First-principles data

At the r²SCAN on HSE06 geometries level, aluminum-site osmium in AlN (aluminium nitride) (charge +2, spin 1/2, about Cs symmetry, nucleus: Al with 4 N at 1.85 to 1.98 Å, 2.99 Å from the atom with the most spin, mean of 2 alike) shows a quadrupole coupling eQVzz/h of ²⁷Al of 11.3 MHz and a net spin on the atom (in its Voronoi cell) of 0.011 electrons.
According to DD-PBE0 on HSE06 geometries, aluminum-site hafnium adjacent to aluminum-site hafnium in α-aluminium oxide (charge 0, spin 1, about Ci symmetry, nucleus: Al with 6 O at 1.77 to 2.03 Å, 3.32 Å from the atom with the most spin, mean of 2 alike) (remark: the ground state is unsure) has a quadrupole coupling eQVzz/h of ²⁷Al of -8.05 MHz and a net spin on the atom (in its Voronoi cell) of 0.006 electrons.